{"formula": "Hf2 Pt9 Ti1", "sg": "P-3m1", "case": "-2.25% biaxial strain in the (0001) plane", "xc": "PBEsol", "min. optical phonon freq. at Γ (imag. as negative) [cm-1]": 76.30}
{"formula": "Al1 As2 B4 Sb3", "sg": "Imm2", "case": "+2.25% uniaxial strain along [001], other dimensions held", "xc": "r2SCAN", "min. optical phonon freq. at Γ (imag. as negative) [cm-1]": 62.53}
{"formula": "Pb5S2Se2Te", "sg": "R3m", "case": "+2% uniaxial strain along [0001]", "xc": "MACE-MPA-0 (machine-learned potential)", "min. optical phonon freq. at Γ (imag. as negative) [cm-1]": 11.58}
{"formula": "delta-Pd2Al3", "xc": "PET-OMat-S (machine-learned potential)", "min. optical phonon freq. at Γ (imag. as negative) [cm-1]": 136.9}
{"formula": "Ba1 Pb1 Sr2 Te4", "sg": "P2/m", "xc": "PBEsol", "min. optical phonon freq. at Γ (imag. as negative) [cm-1]": 34.44, "average ε∞": 7.976, "n_avg (long-wavelength limit, mean over directions)": 2.824}
{"formula": "Ce2 H4 Te1", "sg": "R-3m", "xc": "MACE-MPA-0 (machine-learned potential)", "min. optical phonon freq. at Γ (imag. as negative) [cm-1]": 76.68}
{"formula": "Al2 Ta1 Zn1", "sg": "I-4m2", "xc": "WC", "min. optical phonon freq. at Γ (imag. as negative) [cm-1]": 131.8}
{"formula": "Hf2ZrIn3", "sg": "Cmmm", "xc": "HISS", "min. optical phonon freq. at Γ (imag. as negative) [cm-1]": 110.8}
{"formula": "Cd2 Se1 Te3 Zn2", "sg": "C2", "xc": "MACE-MPA-0 (machine-learned potential)", "min. optical phonon freq. at Γ (imag. as negative) [cm-1]": 43.97}
{"formula": "Cd2 Mg1 Se1 Te2", "sg": "P3m1", "xc": "LDA", "min. optical phonon freq. at Γ (imag. as negative) [cm-1]": 26.42}
{"formula": "Ge1 K2 O4 Zn1", "sg": "I-4", "xc": "PBEsol", "min. optical phonon freq. at Γ (imag. as negative) [cm-1]": 95.78, "average ε∞": 3.199, "n_avg (long-wavelength limit, mean over directions)": 1.789, "linear birefringence (e-ray index minus o-ray index)": -0.027}
{"formula": "Ir2InGa", "sg": "P4/mmm", "xc": "HSE06", "min. optical phonon freq. at Γ (imag. as negative) [cm-1]": 68.87}
{"formula": "silicon monophosphide", "sg": "C2/m", "case": "+3% uniaxial strain along [010]", "xc": "PET-MAD-S 1.6+D3(BJ) (machine-learned potential)", "min. optical phonon freq. at Γ (imag. as negative) [cm-1]": 93.53}
{"formula": "In1 Rb1 Se1", "sg": "Cmcm", "xc": "MACE-MPA-0 (machine-learned potential)", "min. optical phonon freq. at Γ (imag. as negative) [cm-1]": 35.34}
{"formula": "Ag1 Br6 Li1 Sn2", "sg": "R3", "case": "on the lattice of NaLiSn2Br6", "xc": "r2SCAN", "min. optical phonon freq. at Γ (imag. as negative) [cm-1]": 34.07, "average ε∞": 4.075, "n_avg (long-wavelength limit, mean over directions)": 2.019, "linear birefringence (e-ray index minus o-ray index)": -0.032}
{"formula": "LaFBr2", "sg": "P63/mmc", "case": "+1.5% uniaxial strain along [11-20], other dimensions held", "xc": "r2SCAN+D3(BJ)", "min. optical phonon freq. at Γ (imag. as negative) [cm-1]": 16.45}
{"formula": "Ge5 Si3", "sg": "Cm", "case": "+1% biaxial strain in the (010) plane", "xc": "Tersoff (force field)", "min. optical phonon freq. at Γ (imag. as negative) [cm-1]": 120.4}
{"formula": "Mo2N", "sg": "R-3m", "case": "at 4 GPa", "xc": "PBEsol", "min. optical phonon freq. at Γ (imag. as negative) [cm-1]": 144.1}
{"formula": "Mo1 N4 Zn3", "sg": "I-42m", "xc": "LDA", "min. optical phonon freq. at Γ (imag. as negative) [cm-1]": 144.9}
{"formula": "dinickel germanide", "sg": "P6_3/mmc", "case": "+2% biaxial strain in the (0001) plane, other dimensions held", "xc": "LDA", "min. optical phonon freq. at Γ (imag. as negative) [cm-1]": 81.40}
{"formula": "Al1 B2 N3", "sg": "Cm", "xc": "r2SCAN+rVV10", "min. optical phonon freq. at Γ (imag. as negative) [cm-1]": 158.8, "directionally averaged lattice thermal conductivity κL at 300 K [W/m-K]": 186.3, "lattice thermal conductivity (κxx + κyy + κzz)/3 at 300 K with one isotope per element [W/m-K]": 195.0}
{"formula": "Au1 Ca1 Ga1 In1", "sg": "C2/m", "xc": "HSE06", "min. optical phonon freq. at Γ (imag. as negative) [cm-1]": 63.71}
{"formula": "Bi1 P4 Sb3 Se4", "sg": "P1", "xc": "MACE-MPA-0+D3(BJ) (machine-learned potential)", "min. optical phonon freq. at Γ (imag. as negative) [cm-1]": 29.45}
{"formula": "Cu1 Ti1 Zr2", "sg": "P4/mmm", "xc": "LDA", "min. optical phonon freq. at Γ (imag. as negative) [cm-1]": 116.8}